{"compound": "Pt-Ni compound Pt7Ni", "space_group": "I4/mmm, #139", "method": "EAM (force field)", "remark": "not the ground state", "Hill-averaged shear modulus G_H [GPa]": 73.93, "Hill-averaged Young's modulus [GPa]": 203.9, "largest normal-mode wavenumber at the simulation cell's Brillouin-zone center [cm^-1]": 189.5, "Poisson's ratio from the Hill-averaged bulk and shear moduli": 0.379, "polycrystalline longitudinal sound velocity [km s⁻¹]": 4.313, "v_t (polycrystal) [km s⁻¹]": 1.902}
{"compound": "TiGeO4", "space_group": "I-4, #82", "method": "MACE-MPA-0 (machine-learned potential)", "Hill-averaged shear modulus G_H [GPa]": 11.34, "Hill-averaged Young's modulus [GPa]": 27.88, "C11 [GPa]": 40.13, "C12 [GPa]": -9.08, "C13 [GPa]": 14.29, "C33 [GPa]": 50.36}
{"compound": "Mn-Co-Zn compound MnCoZn2", "space_group": "I4/mmm, #139", "method": "PET-OMat-S (machine-learned potential)", "Hill-averaged shear modulus G_H [GPa]": 46.84, "Hill-averaged Young's modulus [GPa]": 124.3, "C11 [GPa]": 149.3, "C12 [GPa]": 123.7, "C13 [GPa]": 99.50, "C33 [GPa]": 141.4}
{"compound": "Pd-Cd compound Pd3Cd7", "space_group": "Im-3m, #229", "method": "SevenNet-l3i5 (machine-learned potential)", "Hill-averaged shear modulus G_H [GPa]": 10.24, "Hill-averaged Young's modulus [GPa]": 29.18, "C11 [GPa]": 82.21, "C12 [GPa]": 55.67, "C44 [GPa]": 8.61, "Poisson's ratio from the Hill-averaged bulk and shear moduli": 0.425}
{"compound": "Mo-Fe-Pt compound Mo2FePt9", "space_group": "P4/mmm, #123", "system": "lattice fixed to that of Cr2FePt9", "method": "PET-OMat-S (machine-learned potential)", "Hill-averaged shear modulus G_H [GPa]": 99.24, "Hill-averaged Young's modulus [GPa]": 260.6, "C11 [GPa]": 319.3, "C12 [GPa]": 185.7, "C13 [GPa]": 187.7, "C33 [GPa]": 327.3}
{"compound": "Zr-Pd compound Zr3Pd", "space_group": "Pm-3n, #223", "method": "SevenNet-0 (machine-learned potential)", "Hill-averaged shear modulus G_H [GPa]": 15.12, "Hill-averaged Young's modulus [GPa]": 43.51, "C11 [GPa]": 145.0, "C12 [GPa]": 105.5, "C44 [GPa]": 12.63, "Poisson's ratio from the Hill-averaged bulk and shear moduli": 0.439}
{"compound": "Fe-Au-Pd-Ni compound Fe2AuPdNi4", "space_group": "P4/mmm, #123", "method": "SevenNet-0 (machine-learned potential)", "Hill-averaged shear modulus G_H [GPa]": 38.88, "Hill-averaged Young's modulus [GPa]": 105.6, "C11 [GPa]": 149.1, "C12 [GPa]": 96.02, "C13 [GPa]": 120.5, "C33 [GPa]": 158.3}
{"compound": "lutetium chloride (LuCl3)", "space_group": "P6_3/m, #176", "method": "r²SCAN", "remark": "doubtful: the cell is unstable against strain in DFT", "Hill-averaged shear modulus G_H [GPa]": 9.45, "Hill-averaged Young's modulus [GPa]": 24.00, "C11 [GPa]": 13.15, "C12 [GPa]": 8.18, "C13 [GPa]": 20.46, "C33 [GPa]": 104.6}
{"compound": "CaY2Au2AgIn3", "space_group": "Imm2", "method": "PET-MAD-S 1.6 (machine-learned potential)", "Hill-averaged shear modulus G_H [GPa]": 29.04, "Hill-averaged Young's modulus [GPa]": 76.31, "largest normal-mode wavenumber at the simulation cell's Brillouin-zone center [cm^-1]": 194.5, "energy relative to the Amm2 ordering [meV/atom]": -2.278, "Poisson's ratio from the Hill-averaged bulk and shear moduli": 0.314, "polycrystalline longitudinal sound velocity [km s⁻¹]": 3.548}
{"compound": "Ta-Ti-Mo-Pd compound TaTiMoPd", "space_group": "P4mm, #99", "method": "PET-OMat-S (machine-learned potential)", "Hill-averaged shear modulus G_H [GPa]": 65.08, "Hill-averaged Young's modulus [GPa]": 174.5, "C11 [GPa]": 284.3, "C12 [GPa]": 141.2, "C13 [GPa]": 129.0, "C33 [GPa]": 276.6}
{"compound": "Co-Ni compound CoNi5", "space_group": "P-62m, #189", "method": "SevenNet-0 (machine-learned potential)", "Hill-averaged shear modulus G_H [GPa]": 83.21, "Hill-averaged Young's modulus [GPa]": 221.8, "C11 [GPa]": 343.3, "C12 [GPa]": 182.5, "C13 [GPa]": 136.1, "C33 [GPa]": 391.8}
{"compound": "Ti-Pt-Al compound TiPt2Al", "space_group": "P4/mmm, #123", "system": "lattice fixed to that of TiCu2Al", "method": "MACE-MPA-0 (machine-learned potential)", "Hill-averaged shear modulus G_H [GPa]": 115.9, "Hill-averaged Young's modulus [GPa]": 312.7, "C11 [GPa]": 458.1, "C12 [GPa]": 262.2, "C13 [GPa]": 292.9, "C33 [GPa]": 497.9}
{"compound": "scandium indium aluminum nitride (Sc2In2AlN5)", "space_group": "R3m, #160", "method": "PET-OMAD-S (machine-learned potential)", "Hill-averaged shear modulus G_H [GPa]": 120.8, "Hill-averaged Young's modulus [GPa]": 299.4, "C11 [GPa]": 370.2, "C12 [GPa]": 120.2, "C13 [GPa]": 88.27, "C33 [GPa]": 391.8}
{"compound": "Ti-Pt-Cu compound TiPt4Cu", "space_group": "F-43m, #216", "method": "EAM (force field)", "Hill-averaged shear modulus G_H [GPa]": 30.97, "Hill-averaged Young's modulus [GPa]": 87.16, "C11 [GPa]": 195.4, "C12 [GPa]": 137.4, "C44 [GPa]": 32.33, "Poisson's ratio from the Hill-averaged bulk and shear moduli": 0.407}
{"compound": "In4PSb3", "space_group": "I-42m, #121", "method": "AM05", "Hill-averaged shear modulus G_H [GPa]": 23.32, "Hill-averaged Young's modulus [GPa]": 59.79, "C11 [GPa]": 66.97, "C12 [GPa]": 34.61, "C13 [GPa]": 35.17, "C33 [GPa]": 67.05}
{"compound": "Ti-Pd-Al compound TiPdAl", "space_group": "P6_3/mmc, #194", "method": "EAM (force field)", "Hill-averaged shear modulus G_H [GPa]": 25.81, "Hill-averaged Young's modulus [GPa]": 70.85, "C11 [GPa]": 142.4, "C12 [GPa]": 80.09, "C13 [GPa]": 51.52, "C33 [GPa]": 182.3}
{"compound": "SbGaCl6", "space_group": "R-3", "method": "GGA-PBEsol", "Hill-averaged shear modulus G_H [GPa]": 18.21, "Hill-averaged Young's modulus [GPa]": 44.76, "C11 [GPa]": 46.52, "C12 [GPa]": 8.22, "C13 [GPa]": 21.66}
{"compound": "beryllium cadmium telluride (BeCd6Te7)", "space_group": "R3, #146", "system": "lattice fixed to that of BeHg6Te7", "method": "GGA-PBEsol", "Hill-averaged shear modulus G_H [GPa]": 16.89, "Hill-averaged Young's modulus [GPa]": 44.54, "C11 [GPa]": 67.09, "C12 [GPa]": 29.48, "C13 [GPa]": 25.73}
{"compound": "barium iron cobalt oxide (BaFeCoO6)", "space_group": "P312, #149", "system": "under 1.5 GPa", "method": "CHGNet 0.3.0 (machine-learned potential)", "Hill-averaged shear modulus G_H [GPa]": 19.95, "Hill-averaged Young's modulus [GPa]": 55.43, "C11 [GPa]": 122.4, "C12 [GPa]": 69.72, "C13 [GPa]": 68.82, "C33 [GPa]": 98.25}
{"compound": "Ti-Ag-Au compound Ti3Ag3Au", "space_group": "Amm2, #38", "method": "MACE-MPA-0 (machine-learned potential)", "Hill-averaged shear modulus G_H [GPa]": 37.01, "Hill-averaged Young's modulus [GPa]": 100.6, "E_rel (reference: Cmcm ordering, 56% unlike pairs) [meV/atom]": -1.717, "Poisson's ratio from the Hill-averaged bulk and shear moduli": 0.360, "polycrystalline longitudinal sound velocity [km s⁻¹]": 4.297, "v_t (polycrystal) [km s⁻¹]": 2.012}
{"compound": "manganese germanide (Mn5Ge)", "space_group": "R32, #155", "method": "r²SCAN", "remark": "not the ground state; doubtful", "Hill-averaged shear modulus G_H [GPa]": 57.35, "Hill-averaged Young's modulus [GPa]": 138.7, "C11 [GPa]": 141.9, "C12 [GPa]": 53.53, "C13 [GPa]": 38.30, "C33 [GPa]": 171.3}
{"compound": "Hf2CrSi6", "space_group": "C222", "method": "MACE-MPA-0 (machine-learned potential)", "Hill-averaged shear modulus G_H [GPa]": 93.95, "Hill-averaged Young's modulus [GPa]": 236.4, "Poisson's ratio from the Hill-averaged bulk and shear moduli": 0.258, "polycrystalline longitudinal sound velocity [km s⁻¹]": 6.353, "v_t (polycrystal) [km s⁻¹]": 3.629, "Debye temperature (elastic) [K]": 487.5}
{"compound": "Zn7HgSe7Te", "space_group": "P3m1, #156", "method": "PET-OMat-S (machine-learned potential)", "Hill-averaged shear modulus G_H [GPa]": 23.14, "Hill-averaged Young's modulus [GPa]": 60.28, "C11 [GPa]": 81.53, "C12 [GPa]": 37.41, "C13 [GPa]": 30.08, "C33 [GPa]": 99.91}
{"compound": "lead cadmium telluride (Pb6CdTe7)", "space_group": "I4/mmm, #139", "method": "PET-OMat-S (machine-learned potential)", "Hill-averaged shear modulus G_H [GPa]": 17.48, "Hill-averaged Young's modulus [GPa]": 45.43, "C11 [GPa]": 59.52, "C12 [GPa]": 37.63, "C13 [GPa]": 14.26, "C33 [GPa]": 87.94}
{"compound": "Ti8AgAuIn6", "space_group": "I4/mmm", "method": "MACE-MPA-0 (machine-learned potential)", "Hill-averaged shear modulus G_H [GPa]": 46.84, "Hill-averaged Young's modulus [GPa]": 121.3, "C11 [GPa]": 137.3, "C12 [GPa]": 73.49, "C13 [GPa]": 83.01, "C33 [GPa]": 132.4}
{"compound": "RbBaCl3", "space_group": "P4/mbm", "method": "PET-OMAD-S (machine-learned potential)", "Hill-averaged shear modulus G_H [GPa]": 6.87, "Hill-averaged Young's modulus [GPa]": 18.38, "C11 [GPa]": 22.37, "C12 [GPa]": 19.66, "C13 [GPa]": 8.20, "C33 [GPa]": 57.94}
{"compound": "lanthanum iron rhodium germanide (La2FeRhGe4)", "space_group": "Amm2, #38", "method": "MACE-MPA-0 (machine-learned potential)", "Hill-averaged shear modulus G_H [GPa]": 42.77, "Hill-averaged Young's modulus [GPa]": 109.1, "Poisson's ratio from the Hill-averaged bulk and shear moduli": 0.276, "polycrystalline longitudinal sound velocity [km s⁻¹]": 4.328, "v_t (polycrystal) [km s⁻¹]": 2.408, "Debye temperature (elastic) [K]": 291.9}
{"compound": "IrAsTe", "space_group": "Pca2_1, #29", "method": "PET-MAD-S 1.6 (machine-learned potential)", "Hill-averaged shear modulus G_H [GPa]": 80.11, "Hill-averaged Young's modulus [GPa]": 200.3, "Poisson's ratio from the Hill-averaged bulk and shear moduli": 0.251, "polycrystalline longitudinal sound velocity [km s⁻¹]": 4.693, "v_t (polycrystal) [km s⁻¹]": 2.708, "Debye temperature (elastic) [K]": 329.7}
{"compound": "Fe-Co-Al-Zn compound Fe2Co4AlZn", "space_group": "P4/nmm, #129", "method": "SevenNet-l3i5 (machine-learned potential)", "Hill-averaged shear modulus G_H [GPa]": 49.91, "Hill-averaged Young's modulus [GPa]": 136.6, "C11 [GPa]": 284.7, "C12 [GPa]": 74.43, "C13 [GPa]": 162.0, "C33 [GPa]": 191.7}
{"compound": "cadmium zinc sulfide (Cd2ZnS3)", "space_group": "Cc, #9", "method": "GGA-PBEsol", "Hill-averaged shear modulus G_H [GPa]": 21.88, "Hill-averaged Young's modulus [GPa]": 59.16, "Poisson's ratio from the Hill-averaged bulk and shear moduli": 0.352, "polycrystalline longitudinal sound velocity [km s⁻¹]": 4.517, "v_t (polycrystal) [km s⁻¹]": 2.159}
{"compound": "NiPtCu6", "space_group": "P4/mmm", "method": "EAM (force field)", "Hill-averaged shear modulus G_H [GPa]": 61.27, "Hill-averaged Young's modulus [GPa]": 161.8, "C11 [GPa]": 248.9, "C12 [GPa]": 69.54, "C13 [GPa]": 129.8, "C33 [GPa]": 194.8}
{"compound": "Ta2WMo6", "space_group": "C2/m", "method": "MACE-MPA-0 (machine-learned potential)", "Hill-averaged shear modulus G_H [GPa]": 114.3, "Hill-averaged Young's modulus [GPa]": 306.3, "Poisson's ratio from the Hill-averaged bulk and shear moduli": 0.340, "polycrystalline longitudinal sound velocity [km s⁻¹]": 6.086, "v_t (polycrystal) [km s⁻¹]": 2.994, "Debye temperature (elastic) [K]": 395.3}